We ran r2SCAN+rVV10 on trigonal Hf<sub>4</sub>C<sub>3</sub>Cl<sub>2</sub> (P-3m1) and found that its share of sunlight that a flat surface absorbs is 54 %, its plasmonic quality −ε1/ε2 at 633 nm is 0.19, its reflectance at 633 nm is 35 %, its transmittance of daylight through a film 10 nm thick is 61 % and its contrast of the reflectance between polarisations at 633 nm is 28 points. We ran r2SCAN on orthorhombic AlCa<sub>2</sub>Si<sub>3</sub> (Fmmm) and found that its share of sunlight that a flat surface absorbs is 46 %, its plasmonic quality −ε1/ε2 at 250 nm is 0.55, its reflectance at 250 nm is 55 % and its transmittance of daylight through a film 10 nm thick is 60 %. We ran r2SCAN on tetragonal Hg<sub>2</sub>Pd (P4/mmm) and found that its share of sunlight that a flat surface absorbs is 37 %, its plasmonic quality −ε1/ε2 at 633 nm is 0.49, its reflectance at 633 nm is 60 % and its transmittance of daylight through a film 10 nm thick is 36 %. When trigonal ZnLi<sub>2</sub>Ge<sub>3</sub> (P3m1) is calculated with r2SCAN, the share of sunlight that a flat surface absorbs is 53 %, the plasmonic quality −ε1/ε2 at 250 nm is 0.93, the reflectance at 250 nm is 65 %, the transmittance of daylight through a film 10 nm thick is 15 %, the contrast of the reflectance between polarisations at 250 nm is 2 points and the ratio of the second-greatest to the greatest of the three principal plasma energies is 1.